{"formula": "AgCuHgSnTe₄", "sg": "No. 82", "case": "(101) slab", "xc": "r²SCAN", "surface formation energy [J/m²]": 0.30}